Calculated properties

Task: estimate the Stillinger-Weber (force field) result for ordered Cd₀.₈Hg₀.₂Se [R3m, No. 160].
Answer: shear modulus (Hill average) 28.37 GPa, Young's modulus (Hill average) 72.24 GPa, elastic constant C11 93.90 GPa, elastic constant C12 34.28 GPa, elastic constant C13 31.23 GPa and elastic constant C33 96.95 GPa

Q: What does LDA give for o-hafnium(IV) oxide [Pca2₁, No. 29]?
A: The static dielectric constant is 20.4.
Measurements on HfO2 (orthorhombic ferroelectric, Pca21) find a static permittivity of 30 (approximate value, polycrystalline film).

Q: What does LDA give for Co₃Rh [P2₁/m, No. 11] (-1.5% (100) biaxial strain)?
A: The net magnetic moment is 1.13 μB/atom.

Task: estimate the PET-MAD-S 1.6 (machine-learned potential) result for Nb₂W₃ [C2/m, No. 12].
Answer: shear modulus (Hill average) 81.73 GPa and Young's modulus (Hill average) 213.4 GPa

Task: estimate the LAK result for Fe2CoCu [P2/m].
Answer: net magnetic moment 1.88 μB/atom

Task: estimate the GGA-PBE result for a 2D sheet of PtHfS₂Te₂ (uniaxially strained by -0.75% along a shortest lattice vector) (remark: doubtful).
Answer: density of states within about 0.2 eV of the Fermi level 0.262 states/eV per atom

Q: What does LDA give for a 2D sheet of TiSSe (+2.4% in-plane uniaxial strain perpendicular to the shortest lattice vector) (remark: doubtful)?
A: The work function is 5.76 eV.

Q: What does GGA-PBE give for TiMoB₂ [I4₁md, No. 109]?
A: The density of states within about 0.2 eV of the Fermi level is 0.242 states/eV per atom.